Computed values

the interface of Si with SiSn (Sn fraction 0.0625) on Si(001) was studied in HSE06 + spin-orbit coupling, where its conduction band offset of Si0.9375Sn0.0625 with respect to Si equals -0.0196 eV, its valence band offset of Si with respect to Si0.9375Sn0.0625 equals -0.257 eV, its calculated bandgap of Si equals 1.12 eV and its calculated bandgap of Si0.9375Sn0.0625 equals 0.846 eV.
Within HSE06 + spin-orbit coupling, the interface of SiGe (Ge fraction 0.3125) with SiGe (Ge fraction 0.6875) on Si0.5Ge0.5(001) is found to have a conduction band offset of Si0.3125Ge0.6875 with respect to Si0.6875Ge0.3125 of 0.305 eV, a valence band offset of Si0.6875Ge0.3125 with respect to Si0.3125Ge0.6875 of -0.307 eV, a calculated bandgap of Si0.6875Ge0.3125 of 0.893 eV and a calculated bandgap of Si0.3125Ge0.6875 of 0.892 eV.
the interface of ZnCdSe (Zn fraction 0.1875) with Zn0.375Cd0.125Mg0.5Se on Zn0.125Cd0.875Se(001) was studied in HSE06 + spin-orbit coupling, where its conduction band offset of Zn0.375Cd0.125Mg0.5Se with respect to Zn0.1875Cd0.8125Se equals 0.724 eV, its valence band offset of Zn0.1875Cd0.8125Se with respect to Zn0.375Cd0.125Mg0.5Se equals 0.276 eV, its calculated bandgap of Zn0.1875Cd0.8125Se equals 1.48 eV and its calculated bandgap of Zn0.375Cd0.125Mg0.5Se equals 2.48 eV.
the interface of HgCdSe (Hg fraction 0.1875) with ZnTe on GaSb(001) was studied in HSE06 + spin-orbit coupling, where its conduction band offset of ZnTe with respect to Hg0.1875Cd0.8125Se equals 1.57 eV, its valence band offset of Hg0.1875Cd0.8125Se with respect to ZnTe equals -0.644 eV, its calculated bandgap of Hg0.1875Cd0.8125Se equals 1.04 eV and its calculated bandgap of ZnTe equals 1.96 eV.